Calculated properties

Ba3Fe2O5F2 (No. 139) was studied in r2SCAN, where its volume per atom equals 15 Å^3/atom.
NdZnPO (No. 166) was studied in r2SCAN, where its volume per atom equals 18 Å^3/atom.